Computed values

Task: estimate the PET-OMAD-S (machine-learned potential) result for hexagonal Li3As (No. 194) (on the lattice of Li3Sb).
Answer: shear modulus (Hill average) 14.17 GPa, Young's modulus (Hill average) 32.23 GPa, elastic constant C11 37.42 GPa, elastic constant C12 9.54 GPa, elastic constant C13 -0.52 GPa and elastic constant C33 41.66 GPa

Task: estimate the PBE result for cubic perovskite LiBaH3.
Answer: shear modulus (Hill average) 40.42 GPa, Young's modulus (Hill average) 89.54 GPa, elastic constant C11 89.48 GPa, elastic constant C12 12.31 GPa and elastic constant C44 41.69 GPa

Q: What does PBEsol give for orthorhombic ordered Cd0.5Mg0.5S0.5Se0.5 (No. 25)?
A: The shear modulus (Hill average) is 16.23 GPa, the Young's modulus (Hill average) is 44.26 GPa, the Poisson's ratio (Hill average) is 0.363, the longitudinal speed of sound in a polycrystal is 4.313 km/s and the transverse speed of sound in a polycrystal is 1.997 km/s.

Task: estimate the PET-OMat-S (machine-learned potential) result for hexagonal Co6AgNi (No. 187).
Answer: shear modulus (Hill average) 73.34 GPa, Young's modulus (Hill average) 192.3 GPa, elastic constant C11 262.0 GPa, elastic constant C12 131.9 GPa, elastic constant C13 103.2 GPa and elastic constant C33 329.9 GPa

Task: estimate the GFN1-xTB (tight binding) result for hexagonal InGa2N3 (No. 186).
Answer: shear modulus (Hill average) 42.13 GPa, Young's modulus (Hill average) 109.4 GPa, elastic constant C11 147.7 GPa, elastic constant C12 61.18 GPa, elastic constant C13 54.22 GPa and elastic constant C33 182.9 GPa

Q: What does PET-OMat-S (machine-learned potential) give for tetragonal SrVP2 (No. 139)?
A: The shear modulus (Hill average) is 43.94 GPa, the Young's modulus (Hill average) is 109.8 GPa, the elastic constant C11 is 127.5 GPa, the elastic constant C12 is 38.95 GPa, the elastic constant C13 is 47.12 GPa and the elastic constant C33 is 136.6 GPa.

Task: estimate the MACE-MPA-0 (machine-learned potential) result for trigonal IrCoNiSi6 (No. 156).
Answer: shear modulus (Hill average) 44.43 GPa, Young's modulus (Hill average) 122.9 GPa, elastic constant C11 229.1 GPa, elastic constant C12 138.8 GPa, elastic constant C13 144.4 GPa and elastic constant C33 264.2 GPa

Task: estimate the PBE result for rhombohedral KYF4 (No. 166).
Answer: shear modulus (Hill average) 26.42 GPa, Young's modulus (Hill average) 67.23 GPa, elastic constant C11 97.08 GPa, elastic constant C12 44.99 GPa and elastic constant C13 25.24 GPa

Q: What does PET-OMAD-S (machine-learned potential) give for hexagonal WSn2 (No. 180)?
A: The shear modulus (Hill average) is 68.80 GPa, the Young's modulus (Hill average) is 178.4 GPa, the elastic constant C11 is 244.3 GPa, the elastic constant C12 is 85.90 GPa, the elastic constant C13 is 99.70 GPa and the elastic constant C33 is 259.3 GPa.

Task: estimate the r2SCAN+rVV10 result for wurtzite Si0.5Ge0.5.
Answer: shear modulus (Hill average) 63.55 GPa, Young's modulus (Hill average) 153.1 GPa, energy relative to the Imm2 structure 19.37 meV/atom, Poisson's ratio (Hill average) 0.205 and Vickers hardness (empirical estimate) 9.596 GPa

Task: estimate the EAM (force field) result for tetragonal FePtNi2 (No. 99).
Answer: shear modulus (Hill average) 50.36 GPa, Young's modulus (Hill average) 137.8 GPa, elastic constant C11 262.1 GPa, elastic constant C12 119.6 GPa, elastic constant C13 164.5 GPa and elastic constant C33 172.1 GPa

Q: What does PBEsol give for orthorhombic CdBe4SSe4 (No. 44)?
A: The shear modulus (Hill average) is 41.52 GPa, the Young's modulus (Hill average) is 105.3 GPa, the Poisson's ratio (Hill average) is 0.268, the longitudinal speed of sound in a polycrystal is 5.377 km/s and the transverse speed of sound in a polycrystal is 3.029 km/s.

Task: estimate the MACE-MPA-0 (machine-learned potential) result for HfSnSi2O8 (I-4m2).
Answer: shear modulus (Hill average) 90.92 GPa, Young's modulus (Hill average) 237.7 GPa, elastic constant C11 361.5 GPa, elastic constant C12 69.28 GPa, elastic constant C13 143.4 GPa and elastic constant C33 444.6 GPa

Task: estimate the PET-OMAD-S (machine-learned potential) result for ZrW2MoN4 (P2/m).
Answer: shear modulus (Hill average) 188.2 GPa and Young's modulus (Hill average) 473.6 GPa

Task: estimate the SevenNet-l3i5 (machine-learned potential) result for orthorhombic Ru3Rh2NiAl6 (No. 71).
Answer: shear modulus (Hill average) 65.14 GPa, Young's modulus (Hill average) 176.8 GPa, Poisson's ratio (Hill average) 0.357, longitudinal speed of sound in a polycrystal 6.218 km/s, transverse speed of sound in a polycrystal 2.933 km/s and elastic Debye temperature 414.4 K

Q: What does rigid-ion Morse (force field) give for MgSiO3 (R32)?
A: The shear modulus (Hill average) is 75.16 GPa, the Young's modulus (Hill average) is 201.9 GPa, the elastic constant C11 is 339.8 GPa, the elastic constant C12 is 177.6 GPa, the elastic constant C13 is 110.5 GPa and the elastic constant C33 is 457.0 GPa.
In the lab, MgSiO3 (enstatite, orthorhombic pyroxene) shows a shear modulus of 75.7 GPa (298 K, isotropic average). In the lab, MgSiO3 (phase not stated) shows a Young's modulus of 90 GPa (ceramic).